## ZnMo4C2P (space group P-6m2)
HSE06 results
volume per atom: 13 Å³/atom